Computed values

crystal	method	valence offset (film less substrate) [eV]	conduction offset (film less substrate) [eV]
Amm2 BaTiO3(100) on P4/nmm LaCuOS(001)	r2SCAN+rVV10 with HSE06 band edges	-2.02	-1.36